DFT results

Rb3ReO5 [P212121] / r2SCAN0 / calculated lowest direct bandgap 5.55 eV / D_calc 4.38 g/cm^3
vanadium(IV) sulfide [P63/mmc] / HSE06+D3 / calculated lowest direct bandgap 1.21 eV / D_calc 3.91 g/cm^3 / signed distance to the hull of all other phases (positive above) 121 meV per atom
cubic lead zirconium oxide / r2SCANh / calculated lowest direct bandgap 3.52 eV / calculated band gap in the presence of spin-orbit coupling 3.11 eV / D_calc 8.05 g/cm^3 / signed distance to the hull of all other phases (positive above) 100 meV per atom; vs experiment: density 7.9826 g/cm³ (cubic perovskite, 520 K, X-ray density from lattice constant)
DyGaI3Br [P21/c] / HSE (remark: 4f levels left out) / calculated lowest direct bandgap 3.10 eV / calculated band gap in the presence of spin-orbit coupling 2.99 eV
LiAgCl2 [Fd-3m] / HSE / calculated lowest direct bandgap 4.12 eV
Cu4CdZnO8 [F-43m] / HSE / calculated lowest direct bandgap 1.95 eV
ordered Ge0.5Si0.5Se2 [I-4] / r²SCAN / calculated lowest direct bandgap 2.22 eV
nitrogen(III) fluoride [I-43d] / HSE / calculated lowest direct bandgap 9.17 eV
AcZrNbO6 [P312] / PBE0 / calculated lowest direct bandgap 6.22 eV / calculated band gap in the presence of spin-orbit coupling 6.06 eV / D_calc 6.26 g/cm^3 / signed distance to the hull of all other phases (positive above) 40 meV per atom
cuprous selenide [Pca21] / HSE / calculated lowest direct bandgap 0.98 eV; vs experiment: Cu2Se (fluorite, Fm-3m): band gap 1.2 eV (300 K, direct, uncertain)
Cu3PSe3S [Cm] / HSE / calculated lowest direct bandgap 1.26 eV / calculated band gap in the presence of spin-orbit coupling 1.10 eV
K2Na9LiAl2As6 [P1] / HSE / calculated lowest direct bandgap 1.44 eV
Sr4Ti5Si4O22 [C2/m] / HSE / calculated lowest direct bandgap 3.58 eV / calculated band gap in the presence of spin-orbit coupling 3.58 eV
TiIrBi [F-43m] / r²SCAN / calculated lowest direct bandgap 0.93 eV
Sn23O44 [P2/m] / HSE / calculated lowest direct bandgap 2.70 eV
zinc-blende CdSe [F-43m] / HSE / calculated lowest direct bandgap 1.52 eV; vs experiment: band gap 1.7 eV (zincblende, 300 K)